Calculated properties

Q: What does DFT-HSE06 give for CuNa4O2RbSe (space group P4/mmm, no. 123) (at the lattice parameters of KNa4CuO2Se)?
A: The calculated E_gap is 2.72 eV.

Q: What does SCAN0 give for Al2GaN6Sc3 (space group P-3m1, no. 164) (at the lattice parameters of Sc3InAl2N6)?
A: The calculated E_gap is 3.21 eV.

Task: estimate the SG4 result for As2Ge3P3SbZn3 (space group Cm, no. 8).
Answer: calculated E_gap 0.00 eV

Task: estimate the DFT-PBEsol result for Hf3PbC (space group Cmcm).
Answer: calculated E_gap 0.00 eV